1. wurtzite GaN (P63mc), Cr on Ga's site, charge -1, spin 2, about C3v symmetry, nucleus: N with 4 Ga at 1.93 to 1.96 Å, 4.95 Å from the atom with the most spin, mean of 6 alike: r2SCAN on HSE06 geometries e²Qq/h (¹⁴N) -0.29 MHz, ∫(ρ↑ − ρ↓) dV over the atom's Voronoi cell 0.006 electrons